monoclinic Ge3SiO8 (P2/m) by PBE → elastic Debye temperature 781.9 K